DFT results

Compound & Space group & System & Functional & Result \\
\hline
Pd5Bi2 & P-1 & neutral Pd vacancy (site 3 of 4), 28-atom cell & HSE06 hybrid DFT & density of states within about 0.4 eV of the Fermi level 0.366 states/eV per atom \\
Fe$_3$PtPd$_2$ intermetallic & Pmmm & neutral Pd vacancy defect, 36 atoms per supercell & SOGGA & density of states within about 0.4 eV of the Fermi level 0.838 states/eV per atom; spin polarisation near the Fermi level -57.54 %; net spin moment of the cell 59.96 μB; largest spin moment on one atom 3.032 μB \\
Au$_3$Cu intermetallic & Pm$\bar{3}$m & Ga replacing Cu, on 1 of 8 sublattice sites & SCAN+rVV10 & density of states within about 0.4 eV of the Fermi level 0.303 states/eV per atom \\
YAuBi$_2$ intermetallic & P4/mmm & neutral Au on the Y site, 32 atoms per supercell & DFT-LDA & density of states within about 0.4 eV of the Fermi level 0.509 states/eV per atom \\
AgInGa2 & P4/mmm & Au substituting for Ag, 1 in 8 & DFT (PBEsol) & density of states within about 0.4 eV of the Fermi level 0.355 states/eV per atom \\
NiAl2O4 & I41/amd & Sc substituting for Al, 1 in 8 & DFT (PBEsol) & density of states within about 0.4 eV of the Fermi level 0.390 states/eV per atom; spin polarisation near the Fermi level -99.86 %; net spin moment of the cell 8 μB; largest spin moment on one atom 1.544 μB \\
MgYAu$_2$ intermetallic & P6$_3$/mmc & Pb replacing Mg, on 1 of 8 sublattice sites & HSE06 hybrid DFT & density of states within about 0.4 eV of the Fermi level 0.436 states/eV per atom \\
ZrTi2MoN2 & P2/m & O substituting for N (next to 4 Ti and 2 Zr), 1 in 8 & HSEsol & density of states within about 0.4 eV of the Fermi level 0.336 states/eV per atom \\
Ta2Si & Pnma & - & DFT (PBEsol) & density of states within about 0.4 eV of the Fermi level 0.366 states/eV per atom \\
SrRh$_6$SiAs$_3$ & P$\bar{6}$m2 & - & AM05 & density of states within about 0.4 eV of the Fermi level 0.453 states/eV per atom \\
V2Zn3HgGa2 & Fmmm & - & r2SCAN meta-GGA & density of states within about 0.4 eV of the Fermi level 0.378 states/eV per atom; shear modulus (Hill average) 71.06 GPa; Young's modulus (Hill average) 180.2 GPa; energy of mixing from VZn2Ga and VHg2Ga in the P4/mmm structure 34.21 meV/atom; Poisson's ratio (Hill average) 0.268; longitudinal speed of sound in a polycrystal 4.993 km/s \\
potassium lanthanum tantalum oxide KLaTa$_2$O$_6$ & Fm$\bar{3}$m & - & r2SCAN meta-GGA & density of states within about 0.4 eV of the Fermi level 0.290 states/eV per atom \\
V$_2$W$_6$CN$_7$ & P3m1 & P replacing N (site 7 of 7), 14.3% P substitution & r2SCAN+SOC & density of states within about 0.4 eV of the Fermi level 0.433 states/eV per atom \\
BaPt$_4$Al$_6$ intermetallic & P$\bar{6}$m2 & neutral Pt vacancy defect (8-fold site), 33 atoms per supercell & DFT (PBEsol) & density of states within about 0.4 eV of the Fermi level 0.378 states/eV per atom \\
calcium gallium phosphide Ca$_4$GaP & P4/mmm & Al replacing Ga, 12.5% Al substitution & DFT-LDA & density of states within about 0.4 eV of the Fermi level 0.515 states/eV per atom \\
iridium rhodium silicide Ir$_3$RhSi$_4$ & Pm & - & r2SCAN+SOC & density of states within about 0.4 eV of the Fermi level 0.341 states/eV per atom \\
LaPd8In2 & P-1 & - & r2SCAN meta-GGA & density of states within about 0.4 eV of the Fermi level 0.397 states/eV per atom \\
Ba5Al5Sn & P-6m2 & Bi substituting for Sn, 1 in 4 & HSEsol & density of states within about 0.4 eV of the Fermi level 0.267 states/eV per atom \\
titanium aluminum carbide Ti$_3$AlC & R$\bar{3}$m & - & HSE12s & density of states within about 0.4 eV of the Fermi level 0.508 states/eV per atom \\
yttrium gold copper silicide Y$_2$AuCuSi$_2$ & P$\bar{6}$m2 & neutral Cu vacancy defect, 24 atoms per supercell & r2SCAN+SOC & density of states within about 0.4 eV of the Fermi level 0.389 states/eV per atom \\
BaAu3Si & R3 & neutral Au vacancy, 35-atom cell & SG4 & density of states within about 0.4 eV of the Fermi level 0.327 states/eV per atom \\
MnFe$_2$Co$_2$ intermetallic & P3m1 & - & HISS & density of states within about 0.4 eV of the Fermi level 0.371 states/eV per atom; spin polarisation near the Fermi level -38.31 %; largest spin moment on one atom 4.251 μB \\
Nb3V2N5 & P-6m2 & neutral Nb vacancy (site 1 of 2), 40-atom cell & optB88-vdW & density of states within about 0.4 eV of the Fermi level 0.289 states/eV per atom \\
CaNiAsN & P4/nmm & - & r2SCAN+SOC & density of states within about 0.4 eV of the Fermi level 0.364 states/eV per atom \\
cadmium bismuth antimonide CdBiSb & P1 & - & r2SCAN meta-GGA & density of states within about 0.4 eV of the Fermi level 0.369 states/eV per atom \\
Mg$_2$AuAg intermetallic & Fm$\bar{3}$m & Cd replacing Au, on 1 of 16 sublattice sites & r2SCAN+D3(BJ) & density of states within about 0.4 eV of the Fermi level 0.263 states/eV per atom \\
La3Pd3Ag3Al5Ga & Cm & close pair & HISS & density of states within about 0.4 eV of the Fermi level 0.507 states/eV per atom \\
Sc2MnPt9 & P4/mmm & neutral H interstitial, 24-atom cell & DFT (PBEsol) & density of states within about 0.4 eV of the Fermi level 0.635 states/eV per atom; spin polarisation near the Fermi level 20.62 %; net spin moment of the cell 8.114 μB; largest spin moment on one atom 3.781 μB \\
tin zirconium niobium sulfide SnZrNb$_2$S$_8$ & P3m1 & Al replacing Sn, on 1 of 4 sublattice sites & r2SCAN+rVV10+SOC & density of states within about 0.4 eV of the Fermi level 0.407 states/eV per atom \\
ordered Hf$_{0.5}$Ti$_{0.5}$TaO$_4$ & Cm & neutral Ta vacancy defect (site 1 of 2), 36 atoms per supercell & DFT (PBEsol) & density of states within about 0.4 eV of the Fermi level 0.149 states/eV per atom \\
calcium yttrium scandium telluride Ca$_4$Y$_3$ScTe$_8$ & R$\bar{3}$m & Ta replacing Y, on 1 of 6 sublattice sites & HSE06 hybrid DFT & density of states within about 0.4 eV of the Fermi level 0.266 states/eV per atom \\
strontium ruthenium rhodium silicide Sr$_2$RuRhSi$_2$ & P$\bar{4}$m2 & neutral Si vacancy defect, 24 atoms per supercell & HISS & density of states within about 0.4 eV of the Fermi level 0.346 states/eV per atom \\